| formula | case | method | remark | result |
|---|---|---|---|---|
| Σ27 (115)[1-10] symmetric tilt grain boundary in bcc W | - | r2SCAN meta-GGA | this method missed its lab check | grain boundary energy 2.909 J/m²; excess volume per unit interface area 0.35 Å |
| gaseous Nb(NEt2)3 | name: tris(diethylamido)niobium | ωB97M-V without VV10//ωB97X-D3(BJ) | - | μ 0.73 D |
| aqueous reaction of water with the SiCN model cluster Si(OH)₃-N(CH₃)₂ that breaks the Si–N bond | 3 additional explicit water molecules, pure water, associative mechanism | r²SCAN-D4/SMD//B3LYP-D4 | this method missed its lab check; ωB97M-V's Si-N barriers are far below those from measured etch rates | Gibbs energy of activation at 25 °C taken as the largest increase from the reactants or any preceding minimum 46.5 kJ mol⁻¹; log10 of the Eyring rate constant per bond (s⁻¹) in pure water at 25 °C 4.6 |
| second transition state in the aqueous cleavage of the Si-Si bond of SiH(SiH3)2-SiH3 (a cluster model of silicon) by H2F3⁻ | 3 further explicit waters, etchant at 1 mol/L, associative path; at this point: Si-Si breaks and 2 H transfers | B3LYP-D4/C-PCM | - | silicon–silicon separation along the bond to the leaving group 3.553 Å; magnitude of the imaginary wavenumber 505 1/cm |
| the gas-phase ion-pair formation e⁻ + Ti(SH)3 → Ti(SH)2⁺ + SH⁻ + e⁻ | - | PBE0-D3(BJ)//ωB97X-D3(BJ) | not checked against measurements | thermochemical threshold at 0 K 8.64 eV |
| a-In–Ga–Zn–O with cation ratio In:Ga:Zn = 1:3:2 | Ga atom (neighbours O at 1.79, 1.81, 1.87 and 2.11 Å; nearest metal Ga at 3.13 Å; 3.92 Å from the defect) at an O vacancy (charge +2; the missing O was bonded to 3 Ga; nearest metals Ga at 1.9 Å, Ga at 1.9 Å, Ga at 2.4 Å, Zn at 2.7 Å and Zn at 3.1 Å) | LAK ΔSCF on r²SCAN geometries | not checked against measurements; a learned potential made the glass; without the cell's charged background, about 0.2 eV higher per unit of positive charge | XPS chemical shift ΔEb of the Ga 2p level relative to its mean in the defect-free film 0.71 eV |
| Al-doped 4H-SiC (P6₃mc, 3.0×10²¹ cm⁻³, 6.25% of Si sites substituted) | dopants: neutral and periodic, site: hexagonal, neighbors: 4 C, lattice: undoped r2SCAN, site symmetry: 3m, SOC: off | r2SCAN meta-GGA | not checked against measurements; another form is close in energy, and other methods may prefer it | p/NA 1 |
| dissociative electron ionisation of an isolated SiH₃ molecule into SiH₂⁺, atomic hydrogen and 2 outgoing electrons | - | PBE0-D3(BJ)//ωB97X-D3(BJ) | not checked against measurements | thermochemical threshold at 0 K 11.96 eV |
| interstitial N at the coincidence interface of tetragonal MoSi2(110) with bcc Ta(110) | interfacial solute density of one atom per 1.06 nm², 3:7 surface cells in coincidence at 24.7°, tantalum layer strained by 1.4% and -3.1% | RPBE | the same calculation in r2SCAN missed its lab check; an idealized interface, with no sites tried inside the Ta; the conductor would break within itself first | Rice-Wang ΔW_sep per solute, solute retained on the cleaved MoSi₂ surface (< 0 embrittling) 0.67 eV |
| anatase-phase TiO₂ in which 1 Er and 1 Ta replace Ti atoms in a cell of 8 formula units | energetically preferred among sampled configurations, mechanically free, P1 structure | r²SCAN+rVV10 | not checked against measurements | mean bond distance around Ti 1.940 Å; effective coordination number of Ti 5.7; mean bond distance around Er 2.186 Å; effective coordination number of Er 5.8; mean bond distance around Ta 1.972 Å; effective coordination number of Ta 5.9 |
| free-standing (110) slab of tetragonal (P42/nmc) HfO₂ with 4 cation layers | hkl for a 3.6 × 3.6 × 5.2 Å cell, adsorbate-free, in-plane cell optimized, symmetry enforced, areas quoted as cleaved | r²SCAN on r²SCAN+rVV10 geometries | not checked against measurements | polymorph energy of the bulk from which the slab was cut, measured from the monoclinic (P21/c) bulk 147.5 meV per cation |
| Si(100)-(2×1), with one H on each dimer atom | reaction Si-H* + RuCp2 → Si-Ru(C5H5)* + CpH (RuCp2 = bis(cyclopentadienyl)ruthenium), 1.18 nm² cell | HSE06-D3(BJ)//r²SCAN+rVV10 | not checked against measurements | adsorbed-product state energy with respect to the isolated reactants 0.99 eV; ΔE_rxn (separated reactants → separated products) 1.69 eV; energy of desorption of the volatile product 0.70 eV |
| bare TiN(100) slab | reaction [C6H13S]* + Ru(EtCp)2 → EtCp* + [C6H13S]Ru(EtCp) (Ru(EtCp)2 = bis(ethylcyclopentadienyl)ruthenium) at a full inhibitor layer of hexanethiol (bound by HexSH → C6H13S* + ½ H2; 5.6 per nm²), 1.78 nm² supercell, gas pressure 10 Pa | transition-state theory on rev-vdW-DF2//r²SCAN+rVV10 | not checked against measurements; a surface atom is drawn up, over an unknown barrier; from a constrained structure, not a true saddle; its electronic state is in doubt; the final products' energy is unknown; with estimated vibrations | log10 of the net rate per site in s⁻¹ at 150 °C, ignoring competing reactions -126.3; log10 of the net rate per site in s⁻¹ at 250 °C, ignoring competing reactions -102.4; log10 of the net rate per site in s⁻¹ at 350 °C, ignoring competing reactions -86.1 |
| reaction CHC(O)CH₂O* + O* → CHC(O)CHO* + OH* on the Cu(111) surface | - | optB88-vdW//rev-vdW-DF2 | not checked against measurements | energy of reaction with all species adsorbed separately -0.29 eV |
| reaction Al(acac)(CH3)* → Al(acac)* + CH3* on Rh(211) | acac: acetylacetonate | RPBE//rev-vdW-DF2 | this method puts whole depositions too far uphill | energy of reaction with all species adsorbed separately -0.52 eV |
| a regular Zn-O bond near the interface of amorphous HfO2 on amorphous InGaZn4O7 | 0.2 Å into the amorphous HfO2 from interface 1, total charge 0, reaction: Zn-O + H2 → Zn-H + H-O | r²SCAN+rVV10 + transition-state theory with a kT/h prefactor | one path at one site in one model; an end point may not be fully relaxed; not checked against measurements | log10 kr (s⁻¹, ZPE-corrected, T = 125 °C) 1.5; log10 kr (s⁻¹, ZPE-corrected, T = 400 °C) 6.4 |